When HfO$_{2}$ in the monoclinic P21/c structure, La content 6.25% of cation sites, oxygen-vacancy content 1.56% compensating and 3.12% uncompensated, per oxygen site (zero external stress, random alloy modelled by one Hf$_{30}$La$_{2}$O$_{61}$ SQS) is calculated with DFT (LDA) (remark: not checked against measurements), the calculated band gap E$_{g}$ (counting any defect levels) is 0.26 eV.

We ran DD-PBE0 on r2SCAN+rVV10 geometries on oxygen-deficient Al-doped rutile TiO$_{2}$ (2 Ti-site Al and 1 O vacancy in 8 f.u.) (lowest-energy configuration found, (100) film under -2% biaxial strain, space group P1) (remark: not checked against measurements) and found that its calculated band gap E$_{g}$ is 3.82 eV.

We ran r2SCAN+rVV10 on Ruddlesden-Popper Sr3Ti2O7 ((001) film at 0% biaxial strain, space group I4/mmm) (remark: not checked against measurements) and found that its calculated band gap E$_{g}$ is 2.35 eV.

We ran DFT (LDA) on antipolar orthorhombic (Pbca) ZrO2 with Yb on 18.8% of the cation sites and compensating vacancies on 4.69% of the O sites (stress-free, one quasi-random Zr26Yb6O61 cell) (remark: not checked against measurements; a more distorted form of the stress-free antipolar phase is lower; 4f levels left out) and found that its calculated band gap E$_{g}$ (counting any defect levels) is 3.63 eV.